Calculated properties

formula  symmetry  case  theory  result
ZrPdSi  No. 62  Li at the Si position (LiSi), site fraction 1/8  DFT (r2SCAN)  lattice constant a 6.637 Å; b-axis length 3.899 Å; unit-cell edge length c 7.623 Å; average nearest-neighbor distance at the 9-coordinate dopant site 2.700 Å; volumetric strain based on volume per atom 0.158 %
ordered CdSe<sub>0.2</sub>Te<sub>0.8</sub>  No. 44  -  hybrid DFT (HSE06)  lattice constant a 4.584 Å; b-axis length 22.93 Å; unit-cell edge length c 6.468 Å; calculated density 5.627 g/cm³; mean nearest-neighbour distance 2.771 Å; shortest nearest-neighbor distance 2.675 Å
Mg<sub>2</sub>Zn<sub>5</sub>O<sub>7</sub>  No. 12  Ag at the Zn position (AgZn) (site 1 of 3), site fraction 1/15  DFT (r2SCAN)  lattice constant a 9.980 Å; b-axis length 2.999 Å; unit-cell edge length c 9.179 Å; average nearest-neighbor distance at the 6-coordinate dopant site 2.274 Å; volumetric strain based on volume per atom 1.515 %
Zr<sub>2</sub>BiAs  No. 194  Cd at the Bi position (CdBi), site fraction 1/8  DFT (r2SCAN)  lattice constant a 3.934 Å; unit-cell edge length c 13.76 Å; average nearest-neighbor distance at the 6-coordinate dopant site 3.077 Å; volumetric strain based on volume per atom -0.337 %
HfIrSn  -  film, in (110) orientation,, ca. 9 Å thick  DFT-PBEsol  lattice constant a 4.454 Å; b-axis length 6.299 Å; mean nearest-neighbour distance 2.633 Å; vertical distance between the top and bottom atoms 6.863 Å
Au<sub>4</sub>FBr<sub>3</sub>  No. 35  -  r²SCAN+D3(BJ)  lattice constant a 5.839 Å; b-axis length 6.021 Å; unit-cell edge length c 11.14 Å
yttrium fluoroselenide (YSeF)  No. 194  -  DFT (r2SCAN)  lattice constant a 3.979 Å; unit-cell edge length c 8.009 Å
Ni3Ge2  R-3m  -  DFT (r2SCAN)  lattice constant a 4.937 Å; unit-cell edge length c 18.41 Å; calculated density 8.239 g/cm³; mean nearest-neighbour distance 2.392 Å; shortest nearest-neighbor distance 2.374 Å